ScAl in Pm-3m, Co migration by the vacancy mechanism, on Al's site, paired with a vacancy of Al by DFT-r2SCAN (remark: not checked against measurements; the whole cell distorts, so it may depend on the cell's size; an upper bound; activation energies built on it missed their lab check) → migration energy for three-dimensional diffusion 2.79 eV, highest saddle-point energy for solute jumps, relative to the most stable solute–vacancy pair 2.37 eV
hydroxylated m-HfO$_2$(001) with 7.6 bridging OH/nm², band of the O-H stretch of hydrogen-bonded OH bonded to two Hf (the higher in wavenumber of 2 such; one mode per cell) at the reacting site after the step O-H* + (O)2HfCl2* → (O)3HfCl* + HCl (earlier: HfCl4 binds at O-H and loses Cl as HCl, then the grafted group loses Cl as HCl to another O-H; one surface proton had also moved), simulation cell of 1.1 nm² by DFT-PBEsol (remark: not checked against measurements; the product may have lower forms) → infrared band strength per cell for out-of-plane polarisation 2.4 km/mol
INT2 for Ti–O bond cleavage in Ti(OH)F$_2$-OTi(OH)$_3$ (TiO$_2$ cluster model) by aqueous HF$_2$⁻, 3 further explicit waters, etchant at 1 mol/L, a path on which the metal first binds the new group; at this point: with the bond whole and a new group other than water on the metal by ωB97M-V/SMD//B3LYP-D4 → Wiberg bond index of the Ti–O bond to the leaving group 1.27, IAO atomic charge at the Ti centre 1.56 e, IAO charge q(O) of the leaving atom -0.71 e
Si(110), with one H on each top Si atom, etch step (*Si)(*SiH)2SiF + HF(g) + H2O(g) → (*Si)(*SiH)SiF2 + *SiH2 + H2O(g) (HF breaking the Si-Si chain bond, with H2O as the proton's relay), 1.25 nm² cell by HSE06-D3(BJ)//r2SCAN+rVV10 (remark: its k-points omit Γ, so the gap may be too wide) → lowest unoccupied energy level of the slab relative to vacuum after the reaction step and removal of any gaseous product -3.26 eV